Calculated properties

We ran HSE06 on YRbK2I6 [No. 146] and found that its calculated electronic band gap is 4.7 eV.
When NbP2 (niobium diphosphide) [No. 12] (+0.5% biaxial strain in the (001) plane) is calculated with PBEsol, the calculated electronic band gap is 0.0 eV.
When Al2AuNb [No. 123] (-1% biaxial strain in the (100) plane) is calculated with r2SCAN, the calculated electronic band gap is 0.0 eV.
When ordered Si0.5Ge0.5 [No. 51] (at 1 GPa) is calculated with GFN1-xTB (tight binding), the calculated electronic band gap is 0.0 eV. Experimentally, Si0.5Ge0.5 (alloy, amorphous) has an optical gap of 1.43 eV (film, hydrogenated a-Si,Ge:H, about 50 at.% Ge, magnetron sputtered, Tauc plot).
We ran RS-DDH on matlockite-type PbFBr and found that its calculated electronic band gap is 4.1 eV.
When CuPdHfY [No. 216] is calculated with HISS, the calculated electronic band gap is 0.0 eV.
We ran CAM-B3LYP+SOC on BiLuAgLiTe4 [No. 10] and found that its calculated electronic band gap is 2.1 eV.
When Ni2Co [No. 139] is calculated with HSE06, the calculated electronic band gap is 0.0 eV.
We ran PBEsol on MgZn3Ge4As8 [P1] and found that its calculated electronic band gap is 0.2 eV.
When LaCeIr2Ga6 [Amm2] (+2% biaxial strain in the (001) plane, other dimensions held) is calculated with HISS, the calculated electronic band gap is 0.0 eV.
We ran HSE06 on Ag2InAlO2Se2 [P1] and found that its calculated electronic band gap is 1.2 eV.
We ran DD-RSH-CAM on GaPS2Se2 [No. 5] (on the lattice of InPS2Se2) and found that its calculated electronic band gap is 3.6 eV.
When IrLiS2 [No. 164] is calculated with DD-r2SCANH, the calculated electronic band gap is 1.9 eV.
We ran EV93 on ordered Na0.75Li0.25HS [No. 1] and found that its calculated electronic band gap is 3.9 eV.
We ran r2SCANh on ordered Mg0.4Hg0.6Se0.2Te0.8 [No. 160] and found that its calculated electronic band gap is 0.5 eV.
When Ca2In2I3Cl3 [Cm] is calculated with GW (G₀W₀@HSE06), the calculated electronic band gap is 4.7 eV.